PBE0-D3(BJ) on r2SCAN+rVV10 geometries predicts that the reaction Si-CH3 + H2O → Si-OH + CH4 of one molecule with one Si-CH3 bond in amorphous SiCN:H with a hydrogen content of 39 at.% (simulation cell Si36N22C28H54) (at one 1.85 Å Si–C linkage selected for a low-energy final state, target Si bonded to 2 N and 2 C, leaving C to 3 H and 1 Si, with Si–C–X angles of 108°, 110° and 114°) (remark: the glass is a bond-switching model) has a theoretical gap of the cell at Γ (before the molecule comes) of 5.67 eV, a theoretical gap of the cell at Γ (with the molecule beside it, before it reacts) of 5.70 eV, a theoretical gap of the cell at Γ (at the transition state) of 5.56 eV and a theoretical gap of the cell at Γ (in the product) of 5.67 eV. rev-vdW-DF2 predicts that an ordered monolayer of the silanetriol C4H12O3Si (O-H* + R-Si(OH)3 → O-Si(OH)2R* + H2O, R = butyl) on α-cristobalite SiO2(101) surface with 4.9 single silanol groups per nm² (areal density 2.45 nm⁻², 1-molecule supercell) (remark: this kind of calculation missed its lab check; such tilts were far too large; the silanes aren't cross-linked) has a tilt of the tails from the surface normal of 72 degrees. r2SCAN+rVV10 gives BuOH adsorbed on amorphous Si3N4 with 4.3 NH2 and 4.3 NH per nm² (not dissociated, surface concentration 0.86E14 cm-2) (remark: one small patch, and a learned potential made the glass; the surface is metastable, as it has a lower form) a deformation energy of the surface of 0.07 eV, a deformation energy of the adsorbate of 0.06 eV, an interaction energy of the deformed adsorbate and surface of -1.14 eV and a nonlocal dispersion term of the adsorption energy of -0.37 eV. r2SCAN gives a Zn atom (bonded to 4 O; 3.47 Å from the defect) at an O vacancy (charge 0; the missing O was bonded to 1 Ga and 2 Zn; nearest metals Zn at 1.5 Å, Ga at 1.7 Å, Zn at 1.9 Å, Zn at 3.2 Å and Zn at 3.5 Å) in amorphous InGaZnO4 generated with a cooling rate of 3 K/ps (remark: such values missed their lab check; a learned potential made the glass) a quadrupole coupling C_Q of ⁶⁷Zn of 26.6 MHz and a field-gradient asymmetry η of 0.48. rev-vdW-DF2 gives N2H4* + O* → NH2NH* + OH* on Mo(110) (6.2 O/nm² precoverage) (A = 1.12 nm²) (remark: not checked against measurements) a reaction energy (each species adsorbed separately) of -0.53 eV. r2SCAN gives the substitutional W-S pair (both on Cu sites) in Cu [#225] (supercell of 108 sites, pair distance 4.55 Å, ideal sites 4.37 Å apart, 2 shared host neighbours) (remark: this method missed its lab check on indium's pairs in Cu and Ag; the interaction reaches far, so further shells and periodic images may matter) a binding energy (positive if they attract) of 0.082 eV. LAK with a full core hole on r2SCAN geometries gives an O atom (neighbours Zn at 1.93 Å (which has 4 O), Zn at 2.02 Å (5 O), Zn at 2.05 Å (4 O), In at 2.12 Å (5 O)) in amorphous In-Ga-Zn oxide (In:Ga:Zn = 1:3:6) (defect-free, quenched sample 3, 1 eV broadening, energy scale calibrated to ZnO's measured peak) (remark: not checked against measurements; a learned potential made the glass) a peak cross-section of the O K-edge absorption (1st of 3 peaks) of 0.86 Mb, a peak cross-section of the O K-edge absorption (2nd of 3 peaks) of 0.73 Mb and a peak cross-section of the O K-edge absorption (3rd of 3 peaks) of 0.67 Mb. RPBE gives Ti substituting for Si at the (011) twin boundary in MnP-type NiSi (one solute atom per 0.66 nm²) (remark: not checked against measurements) a Rice-Wang change in the work of separation per solute atom (negative if embrittling) (solute left where the cleavage finds it) of 0.03 eV. r2SCAN predicts that silicon on a ruthenium site at a coherent twin boundary (CTB) on (111) in Ru [#225] (remark: not checked against measurements; the reference site may not be converged) has a segregation energy (on the site nearest the fault plane, negative if bound) of 0.034 eV and a segregation energy (on the lowest site near the fault, negative if bound) of -0.026 eV. r2SCAN+rVV10 gives a short-circuited Ir(111)/Hf0.5Zr0.5O2(111)/Ir(111) capacitor with the film in the ferroelectric Pca2_1 phase (ferroelectric: ordered alloy, 4 cation layers, single domain, electrodes: FCC Ir strained to the ferroelectric, interfaces: abrupt, polarization reference: cubic fluorite) (remark: not checked against measurements) a mean out-of-plane polar cation-anion offset in the bulk of 0.17 Å. rev-vdW-DF2 gives CH3C(C)OH adsorbed on the Rh (111) facet a net Bader charge on the adsorbate of -0.13 e, a work function change on adsorption (one adsorbate per 1.01 nm²) of -0.50 eV and a highest harmonic wavenumber of the adsorbate of 3303 cm-1. r2SCAN predicts that substitutional Nb on the Ta site at the maximum of the generalized stacking fault energy (GSFE) curve for 1/2[1-11] slip on the (110) plane in Ta [#229] (remark: not checked against measurements) has a segregation energy (on the site nearest the fault plane, negative if bound) of -0.015 eV and a change in the fault energy per 1% of sites (estimated for a dilute random solution) of -0.6 mJ/m². LDA predicts that polar orthorhombic (Pca21) Hf0.5Zr0.5O2 with Si on 6.25% of the cation sites ((111) film at -1% biaxial strain, one quasi-random Hf15Zr15Si2O64 cell, uniform polarization reversal through the tetragonal structure) (remark: the same calculation in r2SCAN+rVV10 missed its lab check; the tetragonal structure is distorted; real films switch at far lower fields) has an intrinsic coercive field from the path's steepest slope (forward) of 13.2 MV/cm and an intrinsic coercive field from the path's steepest slope (backward) of 9.7 MV/cm. DD-r2SCAN gives interstitial ruthenium (Ru_i) in monoclinic HfO2 (total magnetic moment 2 μB for q = +2 and 1 μB for q = +1) (remark: the spin is unsure; the host also self-traps holes; such values missed their lab check) an emission width at 0 K (hole capture at charge +1) of 0.52 eV. transition-state theory on optB88-vdW//r2SCAN+rVV10 gives the reaction Si-H* + MoO2Cl2 → Si-MoO2Cl* + HCl on H/Si(110) (1 H on each first-layer Si) (1.25 nm² supercell, gas pressure 10 Pa) (remark: r2SCAN+rVV10 missed its lab check on sticking probabilities; a higher saddle may lie on the way; a spin crossing wasn't calculated; from a constrained structure, not a true saddle; with estimated vibrations) a Arrhenius activation energy of the reaction from the adsorbed state (250 °C) of 0.98 eV, a log10 of the rate constant of the reaction from the adsorbed state in s⁻¹ (250 °C) of 2.4 and a log10 of the reaction probability per collision (250 °C) of -10.6. transition-state theory on RPBE//r2SCAN+rVV10 gives the etch step *IrCl3 + *Cl → IrCl4(g) (the Ir is an adatom, and takes Cl from the terrace) on Ir(111) + 3.9 Cl nm⁻² (terrace) (cell area 1.02 nm²) (remark: not checked against measurements; the products lie above the transition state) a log10 of the rate constant of crossing the barrier in s⁻¹ (25 °C) of 4.1, a log10 of the rate constant of crossing the barrier in s⁻¹ (250 °C) of 7.7 and a log10 of the rate constant of crossing the barrier in s⁻¹ (600 °C) of 9.6. optB88-vdW//rev-vdW-DF2 gives the reaction Ti(CH3CH(CH3)O)(NH3)* → Ti(CH3CH(CH3)O)(NH2)* + H* on N/Ti-terminated TiN(100) (remark: this method puts whole depositions too far uphill) a reaction energy (each species adsorbed separately) of -0.96 eV. PBE0-D3(BJ)//ωB97X-D3(BJ) predicts that gaseous POF (name: fluorooxophosphorus) (remark: not checked against measurements) has a vertical ionization energy of 11.99 eV, an adiabatic ionization energy of 11.78 eV, a vertical electron affinity of 0.63 eV, an adiabatic electron affinity of 0.88 eV and an anion vertical detachment energy of 1.13 eV. B2GP-PLYP-D3(BJ)//ωB97X-D3(BJ) predicts that the gas-phase dissociative electron attachment e⁻ + AlMe2F → AlMe2 + F⁻ (remark: not checked against measurements) has a thermochemical threshold energy at 0 K of 3.53 eV. r2SCAN gives a Zn atom (bonded to 4 O at 1.90 to 2.03 Å) in amorphous In-Ga-Zn-O (In:Ga:Zn = 3:1:2) (defect-free, melt-quenched sample 1) (remark: such values missed their lab check; a learned potential made the glass) a quadrupole coupling C_Q of ⁶⁷Zn of 35.0 MHz and a field-gradient asymmetry η of 0.19. DD-RSH-CAM predicts that interstitial chlorine (Cl_i) in wurtzite CdS (remark: a lower state may be missing; this method missed its lab check) has a transition level above valence band (+1/-1) of 1.46 eV and a transition level below conduction band (+1/-1) of 1.35 eV. one-shot HSE06 on r2SCAN+rVV10 orbitals and geometries predicts that a free-standing (0001)-cut membrane of corundum-structured Ga2O3 (R-3c) comprising 5 cationic layers (indexing cell: 5.0 × 5.0 × 13.4 Å, adsorbates: none) (remark: this method missed its lab check; the k-mesh can miss a band edge) has an ionisation energy (from the bulk band edge, mean of both faces) of 8.04 eV. ωB97M-V/SMD//B3LYP-D4 gives the aqueous cleavage of the Si-N bond of Si(CH3)3-NHSiH3 (a cluster model of SiCN) by HF2⁻ (3 further explicit waters, etchant at 1 mol/L, associative path) (remark: this method missed its lab check) a Gibbs energy of the reactant complex relative to the separated reactants (25 °C) of 26.3 kJ/mol, a Gibbs energy of the first transition state relative to the separated reactants (Si-F forms, 25 °C) of 76.6 kJ/mol, a Gibbs energy of the intermediate relative to the separated reactants (adduct, 25 °C) of 43.4 kJ/mol and a Gibbs energy of the product complex relative to the separated reactants (25 °C) of -5.9 kJ/mol. r2SCAN gives an O atom (bonded to 1 Ga and 3 Zn; 3.81 Å from the defect) at interstitial H (charge -1; as H on metal; nearest metals Ga at 1.6 Å, Ga at 2.4 Å, Ga at 2.9 Å, Ga at 3.0 Å and Zn at 3.1 Å) in amorphous oxide of Ga and Zn in the atomic ratio 5:1 (remark: not checked against measurements; a learned potential made the glass; usually not the lowest form at this charge; without the cell's charged background, about 0.2 eV higher per unit of positive charge; with the core hole its sign may differ) an initial-state O 1s binding-energy shift (relative to its element's mean in the defect-free film) of 0.11 eV and an initial-state O 1s binding-energy shift (relative to the same atom without the defect) of 0.02 eV. ωB97M-V/C-PCM//B3LYP-D4 gives HF-induced splitting of Si(CH3)(OH)2-NHSiH3 (SiCN model cluster) at its Si–N bond with H3O⁺ as co-reactant under aqueous conditions (associative reaction path, 1 M etchant as a preformed complex, 3 added explicit waters) (remark: this method missed its lab check; in ωB97M-V/SMD it lies below a neighboring minimum, so is no barrier from that side) a Gibbs energy of the second transition state relative to the separated reactants (H transfer, 25 °C) of -13.8 kJ/mol and a Gibbs energy of the third transition state relative to the separated reactants (Si-N breaks and H transfer, 25 °C) of -16.6 kJ/mol. r2SCAN+rVV10 predicts that wurtzite-structure AlN containing 33.3 at.% magnesium and 16.7 at.% tantalum relative to total cations (σ = 0, single SQS configuration, Al24Mg16Ta8N48) has a mean Bader charge of Al of 2.49 e, a mean Bader charge of Ta of 2.50 e, a mean Bader charge of Mg of 1.70 e and a mean Bader charge of N of -2.23 e. r2SCAN+rVV10 predicts that one Br atom on free-standing monolayer h-BN with a four-atom hole (one N and its three neighbours) whose 6 rim atoms are replaced by O (remark: r2SCAN+rVV10 missed the one such barrier measured) has an energy relative to the free atom (at the transition state for passing through) of 1.39 eV, an energy relative to ½ Br2 (at the transition state for passing through) of 2.55 eV and an energy relative to an adatom on the pristine sheet (at the transition state for passing through) of 1.92 eV. PBE0-D3(BJ) gives gaseous WI6 a dipole moment of 0.01 D, a HOMO energy of -7.17 eV, a theoretical HOMO-LUMO gap of 2.15 eV, a zero-point energy of 9.4 kJ/mol, a standard entropy at 298 K of 518 J/(mol K) and a harmonic wavenumber of the strongest infrared band of 182 cm-1. transition-state theory on rev-vdW-DF2//r2SCAN+rVV10 (no better than guessing on published processes) predicts that the initial uptake of tricarbonyl(trimethylenemethane)ruthenium after the inhibitor butylphosphonic acid (100 Pa; a layer with a one-molecule gap in each cell wherever it stays) on OH-terminated amorphous WO3 (4.1 groups/nm², a model for natively oxidized W) compared to OH-terminated amorphous SiO2 (4.1 groups/nm²) (under 10 Pa of precursor) (remark: this method missed its lab check on sticking probabilities; first steps on ideal surfaces, not a film's selectivity; one patch of a glass that a learned potential made; the limits are for a further step that takes 1 s or no time; the reference surface relaxed to a lower form; the slab has a lower form; this approach missed its lab check on selectivity; uptake on SiO2 may be too high; uptake on oxidised W is rough) has a lower limit of log10 of the uptake rate on oxidised W over that on SiO2 (250 °C) of 8.0, a lower limit of log10 of the uptake rate on oxidised W over that on SiO2 (350 °C) of 4.7, a upper limit of log10 of the uptake rate on oxidised W over that on SiO2 (250 °C) of 10.7 and a upper limit of log10 of the uptake rate on oxidised W over that on SiO2 (350 °C) of 9.2. ωB97X-D3(BJ) predicts that gaseous InCl(OiPr)⁻ (singlet, anion of: chloro(isopropoxo)indium) has a zero-point energy of 2.661 eV. ωB97M-V without VV10//ωB97X-D3(BJ) predicts that gaseous InMe(NEt2) (name: (diethylamido)(methyl)indium) (remark: not checked against measurements) has a mean static electronic polarizability of 18.0 Å³. scalar-relativistic r2SCAN predicts that an isolated pair of neutral Zn and Sb atoms (lowest electronic state found, positive if the Sb end is positive) has a dipole moment (0.7 Å apart) of -3.27 D, a dipole moment (0.8 Å apart) of -1.23 D, a dipole moment (0.9 Å apart) of -0.36 D, a dipole moment (1 Å apart) of -0.13 D, a dipole moment (1.1 Å apart) of -0.13 D and a dipole moment (1.2 Å apart) of 0.01 D.